Calculated properties

According to DFT (r2SCAN), orthorhombic SrAgZn2Ga [Imm2] has an E_f of -0.29 eV/atom.
According to SG4, Pb3ZnSnTe5 [R3m] has an E_f of -0.28 eV/atom.
At the DFT (PBEsol) level, VPd2Au [Fmmm] shows an E_f of -0.24 eV/atom.
At the SevenNet-0 (machine-learned potential) level, Ba4Ag [Pm-3m] shows an E_f of -0.05 eV/atom.
At the optB88-vdW level, Y3PtNi2 [P4/mmm] (remark: doubtful: it includes the strain energy of another functional's geometry) shows an E_f of -0.74 eV/atom.
At the DFT (PBEsol) level, hexagonal YAlO3 [P6_3cm] shows an E_f of -3.33 eV/atom. Measurements on YAlO3 (perovskite, Pnma) find a formation enthalpy of -1813.4 kJ/mol (298 K).
According to hybrid DFT (HSE06), AgCu5 [P-62m] has an E_f of 0.06 eV/atom.
According to MACE-MPA-0 (machine-learned potential), cubic Mg2ScNbO6 [Fm-3m] has an E_f of -2.50 eV/atom.
According to DFT (LDA), monoclinic Au2CS3 [P2_1/m] (remark: doubtful: it includes the strain energy of another functional's geometry) has an E_f of 0.16 eV/atom.
According to rVV10, monoclinic Mo3TeS2Se3 [Cm] has an E_f of -0.64 eV/atom.
At the DFT (PBEsol) level, hexagonal K2AuCuTe2 [P-6m2] shows an E_f of -0.57 eV/atom.
At the DFT (PBEsol) level, monoclinic Ti2N2O [C2/m] (remark: doubtful: two programs disagree under PBEsol) shows an E_f of -1.99 eV/atom.